First-principles data

## SnSi7 [P-43m], Ga substituting for Si (next to 4 Si), 1 in 28
LDA results
remark: doubtful: it includes the strain energy of another functional's geometry
energy of substitution: 0.3 eV

## C15 CaNi2 [Fd-3m], Hf substituting for Ca, 1 in 8
PBE results
remark: doubtful: it includes the strain energy of another functional's geometry
energy of substitution: -0.8 eV

## Cu₂In₂S₃Se [C2], Cl_S defect (site 1 of 2), 1 in 12
MACE-MPA-0 (machine-learned potential) results
energy of substitution: 0.2 eV

## SnGe₉Si₂ [P3m1], Sb_Sn defect, 1 in 4
PET-OMat-S (machine-learned potential) results
energy of substitution: 0.2 eV

## MoPt₂Si₃ [Pmc2₁], Ge_Si defect (next to 1 Mo, 5 Pt and 2 Si), 1 in 12
PBEsol results
energy of substitution: 0.6 eV

## Ti₂CdPb [Pmmm], Al_Cd defect, 1 in 8
SevenNet-l3i5 (machine-learned potential) results
energy of substitution: -0.9 eV

## Be₄NiSi [F4̄3m], Ge_Be defect, 1 in 16
AM05 results
remark: doubtful: it includes the strain energy of another functional's geometry
energy of substitution: 2.4 eV

## SrCu2As2 [I4/mmm], Li substituting for Cu, 1 in 10
MACE-MPA-0 (machine-learned potential) results
energy of substitution: -0.9 eV

## anti-La2O3-type Mg₃Sb₂, Ag_Mg defect (7-fold site), 1 in 18
PBEsol results
energy of substitution: 0.9 eV

## HfWN₂ [P6̄m2], O_N defect, 1 in 18
WC results
remark: doubtful: it includes the strain energy of another functional's geometry
energy of substitution: -0.1 eV

## GeS, As_S defect in a sheet, 1 in 16
MACE-MPA-0 (machine-learned potential) results
energy of substitution: 1.1 eV

## Sc₂O₃ [R3̄c], N_O defect, 1 in 24
PBE results
energy of substitution: 5.5 eV